Computed values

Formula	Symmetry	System	Functional	Remark	Result
BaPb2O3	C2/c	at 2 GPa	evGW0@PBEsol	-	calculated band gap 2.54 eV
SnSbAs2	R3m	-	BEEF-vdW	-	calculated band gap 0.00 eV
RaAgSCl	P4/nmm	-	DFT-HSE06	-	calculated band gap 2.33 eV
Ge3SnSeTe3	R3m	-	MACE-MPA-0 (machine-learned potential)	-	volume 28.6 Å³/atom
RhIrNi2Al4	Pmm2	-	DFT-PBEsol	-	electronic DOS in a window of about ±0.2 eV centered on the Fermi energy 0.401 states/eV per atom
C12H24N2Se2	P-1	-	rVV10	-	compression modulus 12 GPa
Ga4Al3P4As3	Imm2	-	DFT-PBEsol	-	lowest Γ-point phonon frequency excluding acoustic modes (imaginary reported as negative) 53.25 cm^-1
Ni3Co3Ga2	Pmmm	+2.4% biaxial strain in the (001) plane	CHGNet 0.3.0 (machine-learned potential)	-	volume 11.6 Å³/atom
Fe3Ir	P4/mmm	+3.6% biaxial strain in the (001) plane	WC	-	magnetization M 2.13 μ_B/atom
Mg2HgZn2Se5	I-4m2	-	DFT-HSE06	-	calculated band gap 1.90 eV
C6H9BrN2Se2	C2/c	-	DD-RSH-CAM	-	calculated band gap 5.02 eV
CdHfF6	P-3	-	WC	doubtful: it includes the strain energy of another functional's geometry	configurational energy (R-3 ordering taken as zero) 147.4 meV atom⁻¹